DFT results

## CsNaCa2Re2O10 (P4/nmm, No. 129)
DFT (r2SCAN) results
formation enthalpy: -2.34 eV per atom

## TiRu4Si5 (P4/mmm)
DFT (r2SCAN) results
formation enthalpy: -0.67 eV per atom

## Cu4NiPt4IrTe11I4 (C2/m, No. 12)
r²SCAN+rVV10 results
formation enthalpy: -0.24 eV per atom

## CaIrSi (Pnma)
DFT (PBEsol) results
formation enthalpy: -0.80 eV per atom